Simulation summary

crystal, space group, system, method, result
SnZrSrBaO6 (1 0 0) surface, No. 216, -, r2SCAN, surface energy per unit area 1.20 J/m^2
Co21W2B6, No. 225, -, r2SCAN, largest atomic magnetic moment 2.12 Bohr magnetons; saturation magnetic polarisation J_s 1.02 T; absolute value of the spin polarization at E_F 43 %; ferromagnetic stabilization energy relative to the lowest competing magnetic order 19 meV per magnetic atom
HfY2O5 (0 2 3) surface, No. 63, -, r2SCAN, surface energy per unit area 1.14 J/m^2
alpha-ThSi2-type LaGe2, I41/amd, (105) surface, r2SCAN, surface energy per unit area 0.60 J/m^2